Simulation summary

isolated Bi adatom on Ir(111) at an A step (square microfacet) | RPBE (remark: the same calculation in r2SCAN+rVV10 missed its lab check on metal adatoms) | adsorption energy at the step's foot, from the free atom (negative if bound): -4.526 eV